Simulation summary

crystal & space group & case & functional & remark & result \\
\hline
NiBiF$_{5}$ & C2/c & S incorporated on the F sublattice (site 1 of 3), 1 in 20 & r2SCAN & not the ground state & ΔE$_{sub}$ 4.38 eV \\
Pd & - & substitutional Re dopant, 1 in 27 & PET-MAD-S 1.6 (machine-learned potential) & - & ΔE$_{sub}$ -0.23 eV \\
ordered Ba$_{0.5}$Sr$_{0.5}$(10$\bar{1}$0) slab & P$\bar{3}$m1 & 14.7 Å film & PBEsol & - & surface formation energy 0.40 J m⁻² \\
TaV4Pd & Cmmm & - & LDA & - & average DOS within approximately ±0.4 eV of the Fermi level 1.019 states/eV per atom \\
NbPtPd$_{4}$ & Cmmm & - & PET-MAD-S 1.6 (machine-learned potential) & - & K$_{0}$ 180 GPa \\
ordered Ba$_{0.5}$Sr$_{0.5}$AgZn & P$\bar{3}$m1 & - & HSE12s & - & average DOS within approximately ±0.4 eV of the Fermi level 0.607 states/eV per atom \\
Hf$_{4}$ZnInN$_{2}$ & P$\bar{6}$m2 & neutral missing N atom, 32-atom cell, from the pure elements & HSE06 & doubtful: it includes the strain energy of another functional's geometry & energy of formation 4.48 eV \\
PtAu$_{2}$Zn & P4mm & - & HSE06 & - & E$_{f}$ -0.28 eV per atom \\
Hf$_{2}$Rh$_{2}$In(101) slab & P4/mbm & 10.3 Å film & HSE06 & - & E$_{vac}$ − E$_{F}$ 3.63 eV \\
Fe$_{6}$Ga & R$\bar{3}$m & - & MACE-MPA-0 (machine-learned potential) & - & K$_{0}$ 179 GPa \\
SrMnNiGe2 & I-4m2 & neutral Mn vacancy, 25-atom cell, from the pure elements & PBEsol & - & energy of formation 0.23 eV \\
Hf$_{2}$ZrPd$_{4}$Si$_{4}$ & C2/m & neutral Hf-on-Pd antisite, 33-atom cell, from the pure elements & HSE06 & doubtful: it includes the strain energy of another functional's geometry & energy of formation 2.49 eV \\
RhTeBr & R3m & - & r2SCAN+rVV10 & - & atomic volume 25.2 A^3/atom \\
Ba$_{3}$Ti$_{2}$SnO$_{9}$ & P$\bar{3}$m1 & neutral missing Ba atom (site 2 of 2), 30-atom cell & PBEsol & - & computed width of the largest electronic gap close to E$_{F}$ 2.152 eV; computed HOMO-LUMO energy gap ΔE$_{HL}$ 0.000 eV \\
ordered GaTe$_{0.5}$S$_{0.5}$ & - & neutral S-on-Te antisite in a sheet, 32-atom cell, from the pure elements & HSE06 & doubtful: it includes the strain energy of another functional's geometry & energy of formation -0.58 eV \\
ordered LaP$_{0.2}$As$_{0.8}$(100) slab & Immm & 4.3 Å film & LDA & - & IP 3.59 eV \\
Ca$_{3}$Au$_{4}$Zn$_{7}$ & P$\bar{1}$ & neutral Zn-on-Au antisite (5-fold site), 28-atom cell, from the pure elements & PBEsol & - & energy of formation 0.93 eV \\
BaYAgSe$_{3}$(110) slab & Cmcm & 4.0 Å film & r2SCAN+rVV10 & - & computed VBM–CBM gap 1.39 eV \\
Mg$_{5}$Zn$_{4}$(100) slab & I4/mmm & 17.5 Å film & HSE06 & - & average DOS within approximately ±0.2 eV of the Fermi level 0.342 states/eV per atom \\
Sr$_{2}$Ca$_{2}$SbBiO(100) slab & I4mm & 9.5 Å film & r2SCAN & - & average nearest-neighbor distance 2.728 Å; geometric slab thickness excluding atomic radii 7.332 Å; minimum interatomic distance 2.324 Å \\
ordered CaZnSi$_{0.5}$Ge$_{0.5}$(11$\bar{2}$0) slab & P$\bar{6}$m2 & 6.3 Å film & r2SCAN & - & average nearest-neighbor distance 2.601 Å; geometric slab thickness excluding atomic radii 4.670 Å; minimum interatomic distance 2.332 Å \\
Ta$_{2}$NbWS$_{8}$ & P$\bar{6}$m2 & neutral Nb-on-Ta antisite, 36-atom cell, from the pure elements & mBEEF & doubtful: it includes the strain energy of another functional's geometry & energy of formation -0.10 eV \\
Yb$_{2}$Pd$_{2}$In & P4/mbm & - & r2SCAN & - & a 7.496 Å; lattice parameter c 3.873 Å \\
NiZnAs & P4/nmm & neutral native Ni interstitial, 24-atom cell & PBEsol & - & average DOS within approximately ±0.4 eV of the Fermi level 0.459 states/eV per atom \\